Simulation summary

## ordered Al<sub>0.5</sub>Ga<sub>0.5</sub>As (P-4m2), on the lattice of AlGaP2
DFT-LDA results
theoretical minimum vertical band gap: 1.334 eV

## Al2GaInO6 (R3)
SevenNet-0+D3(BJ) (machine-learned potential) results
ΔE<sub>f</sub>: -2.43 eV/atom

## AlSe, two-dimensional structure, -0.75% uniaxial strain along a shortest lattice vector
HSE06@PBE results
IP: 5.54 eV

## TiOHCl (Pmm2), +1.6% biaxial strain in the (001) plane, other dimensions held
GGA-PBEsol results
mean nearest-neighbour distance: 1.657 Å
minimum first-shell coordination distance d<sub>min</sub> of H: 0.994 Å
longest H bond length in the first coordination shell: 0.994 Å

## BN, two-dimensional structure, +3% biaxial strain in its plane
GGA-PBE results
IP: 5.94 eV

## Al<sub>2</sub>YScO<sub>6</sub> (P-3m1), +1.6% biaxial strain in the (11-20) plane, other dimensions held
GGA-PBEsol results
orientationally averaged effective hole mass (harmonic average): 1.176 m_e
total energy per atom referenced to zero strain: 7.289 meV per atom
average in-plane normal stress (+ tensile, − compressive): 6.641 GPa

## AlGaIn2Sb4 (R3m)
DFT-LDA results
bulk modulus: 50 GPa

## K2LiVS4 (Fddd)
GGA-PBEsol results
orientationally averaged effective hole mass (harmonic average): 1.853 m_e

## ordered Hf<sub>0.4</sub>Zr<sub>0.6</sub>N (C2/m)
optB88-vdW results
remark: doubtful: it includes the strain energy of another functional's geometry
ΔE<sub>f</sub>: -2.05 eV/atom

## GaIn<sub>2</sub>N<sub>3</sub> (Cm), -1% biaxial strain in the (010) plane
GGA-PBEsol results
theoretical minimum vertical band gap: 0.254 eV

## InBN<sub>2</sub> (P3m1)
GGA-PBEsol results
theoretical minimum vertical band gap: 0.810 eV

## ZnCdAsBr (R3m)
PET-MAD-S 1.6+D3(BJ) (machine-learned potential) results
second-order elastic constant C<sub>44</sub>: 5.49 GPa
ν (Hill average): 0.419

## HfSiO4 (Cmmm), at 6 GPa
PBE0@PBE results
theoretical energy gap: 4.48 eV
lab value: HfSiO4 (amorphous) at ambient pressure: band gap 6.0 eV

## Al<sub>4</sub>Te<sub>2</sub>SeS (P3m1)
PET-MAD-S 1.6+D3(BJ) (machine-learned potential) results
second-order elastic constant C<sub>44</sub>: 9.60 GPa

## CdTiO3 (R3c)
DFT-LDA results
remark: doubtful: it includes the strain energy of another functional's geometry
relative total energy (Imma phase taken as zero): -6.50 meV per atom

## VScCa<sub>2</sub>O<sub>6</sub> (I4/m), +2% biaxial strain in the (001) plane
r2SCAN+rVV10 results
remark: doubtful
orientationally averaged effective hole mass (harmonic average): 2.141 m_e

## Mo<sub>2</sub>TiWTe<sub>8</sub> (Pmm2)
rev-vdW-DF2 results
a: 3.568 Å
b: 13.82 Å
c lattice constant: 6.217 Å
mass per unit volume: 7.825 g/cm^3
mean nearest-neighbour distance: 2.738 Å
minimum first-shell coordination distance d<sub>min</sub> of Ti: 2.745 Å

## RuGe (Pm-3m)
GGA-PBE results
bulk modulus: 212 GPa

## ordered Zr<sub>0.5</sub>Ti<sub>0.5</sub>O<sub>2</sub> (C2/m), -0.75% biaxial strain in the (010) plane
GGA-PBEsol results
frequency of the lowest Γ-point optical mode (negative values denote imaginary frequencies): 102.2 cm⁻¹

## GaRhLi<sub>2</sub> (F-43m)
SCAN results
density of states N(E) averaged over approximately E<sub>F</sub> ± 0.2 eV: 0.306 states/eV per atom
Fermi-surface average of v<sub>F</sub>: 8.319 10⁵ m/s

## Al<sub>3</sub>PAs<sub>2</sub> (I-4m2)
GGA-PBEsol results
polycrystalline shear wave velocity: 3.554 km/s
elastic-constant Debye temperature T<sub>D</sub>: 419.8 K

## PtSe<sub>2</sub>, two-dimensional structure
r²SCAN results
IP: 5.95 eV

## Al2BiPO8 (P222)
DFT-LDA results
conduction-band effective mass: 0.92 m_e

## Co<sub>9</sub>Pt<sub>2</sub>Mn (P-3m1)
GGA-PBEsol results
mean atomic volume: 11.4 Å3/atom